Computed values

PW6B95-D3(BJ)//ωB97X-D3(BJ) run on intermediate of the gas-phase ligand exchange Ni(acac)2 + AlH3 → NiH(acac) + AlH2(acac), triplet, with both the old and the new bonds; acac: acetylacetonate (remark: not checked against measurements; a ground state's spin is unsure) finished: enthalpy change from the free reactants at 298 K = -151.0 kJ mol⁻¹